formula	space group	system	theory	remark	result
WRh3	I4/mmm	(100) surface, 7.6 Å film	PBEsol	-	work function 5.02 eV
Ca₄Al₆O₁₃ (calcium aluminum oxide)	I4̄3m	As replacing O (As_{O}) (3-fold site), 1 out of 26	r²SCAN	-	total spin moment per cell 1 Bohr magnetons; maximum local spin moment 0.409 Bohr magnetons
intermetallic LaCuZnGa₂	I4̄m2	-	r²SCAN	-	density of electronic states g(E) within roughly 0.4 eV on either side of the Fermi level 0.400 states/eV per atom
CV₂	P3̄m1	-	HSE06	-	density of electronic states g(E) within roughly 0.4 eV on either side of the Fermi level 0.327 states/eV per atom
Ca₂In₂S₅ (calcium indium sulfide)	P3̄m1	two-dimensional crystal, layer number N = 1	r2SCAN+D3(BJ)	-	ionization potential 5.88 eV
intermetallic Co₃Ag₂Cu₂	I4mm	(100) slab, 4.0 Å thick	HISS	-	work function 3.98 eV
intermetallic Zr₄TiIn₃	I4/mmm	(100) slab, 4.3 Å thick	r²SCAN	-	mean nearest-neighbor separation 2.972 Å; slab thickness d between the centres of the outermost atoms 2.412 Å; shortest interatomic distance d_min 2.862 Å
intermetallic Mo₂Mn₂VCo	C2/m	-	r²SCAN	-	density of electronic states g(E) within roughly 0.4 eV on either side of the Fermi level 1.128 states/eV per atom; polycrystalline shear modulus in the Voigt-Reuss-Hill approximation 118.1 GPa; E_Hill 310.6 GPa; enthalpy of mixing ΔH_mix from the R3̄m end members Mo₂Mn₃Co and Mo₂V₃Co -44.35 meV atom⁻¹; VRH Poisson's ratio 0.315; polycrystalline longitudinal sound velocity 6.911 km s⁻¹
BiSF	P3m1	two-dimensional crystal, 3-layer	rev-vdW-DF2	-	theoretical band gap 0.39 eV
BaCaY₄O₈ (barium calcium yttrium oxide)	F4̄3m	-	PBEsol	-	bulk modulus K 115 GPa
WNb₆CN₆	P3m1	-	PBEsol	-	density of electronic states g(E) within roughly 0.4 eV on either side of the Fermi level 0.170 states/eV per atom; polycrystalline shear modulus in the Voigt-Reuss-Hill approximation 233.4 GPa; E_Hill 571.6 GPa; single-crystal elastic constant C11 618.2 GPa; single-crystal elastic constant C12 222.6 GPa; single-crystal elastic constant C13 153.7 GPa
β-ThNa₂F₆	-	neutral vacant F site (Va_{F}) (12-fold site), 27-site supercell	PBEsol	-	total spin moment per cell 1 Bohr magnetons; maximum local spin moment 0.108 Bohr magnetons
Cs₂LuAgBr₆ (cesium lutetium silver bromide)	Fm3̄m	neutral vacant Cs site (Va_{Cs}), 30-site supercell	optB88-vdW	doubtful: the moment doesn't fit the electron count, so bands are partly filled on this k-mesh	total spin moment per cell 0.629 Bohr magnetons; maximum local spin moment 0.057 Bohr magnetons
Mg4Sc3Ag	P4/mmm	(110) surface, 9.8 Å film	HISS	-	theoretical band gap 0.00 eV
TaO2	I41/a	V substituting for Ta, 1 in 8	r2SCAN+rVV10	doubtful: it includes the strain energy of another functional's geometry	ΔE_sub -0.47 eV
intermetallic Mg₂In₉Sn	P4/mmm	neutral vacant In site (Va_{In}) (site 2 of 4), 24-site supercell	HSE06	-	density of electronic states g(E) within roughly 0.4 eV on either side of the Fermi level 0.394 states/eV per atom
Cu2MnSiS4	I-42m	(100) surface, 5.3 Å film	PBEsol	-	surface energy γ 0.53 J/m²
ZrNi2Sn	P63/mmc	(10-10) surface, 7.3 Å film	r²SCAN	-	surface energy γ 2.19 J/m²
SrBiAs (strontium bismuth arsenide)	Cmcm	(001) slab, 10.8 Å thick	r²SCAN	-	surface energy γ 0.46 J/m²
VCo2Ga	Fm-3m	-	PBEsol+DMFT	-	largest lasting magnetic moment of any d shell in the paramagnetic regime 0.586 Bohr magnetons; maximum short-time (τ = 0) d-shell moment 1.832 Bohr magnetons
Zr₃TiNi₄Ge₄ (zirconium titanium nickel germanide)	P4̄3m	-	r2SCAN+rVV10	-	formation energy from the elements -0.83 eV per atom
KFeAgF₆ (potassium iron silver fluoride)	C2	(100) slab, 11.8 Å thick	HSE06	-	surface energy γ 0.31 J/m²
MoSi2-type PdTi₂	I4/mmm	Ir replacing Ti (Ir_{Ti}), 1 out of 18	HSE06	-	density of electronic states g(E) within roughly 0.4 eV on either side of the Fermi level 0.553 states/eV per atom
Mg₂Rh₃Si (magnesium rhodium silicide)	Cmmm	neutral vacant Mg site (Va_{Mg}) (next to 6 Mg and 8 Rh), 36-site supercell	r²SCAN	-	density of electronic states g(E) within roughly 0.4 eV on either side of the Fermi level 0.289 states/eV per atom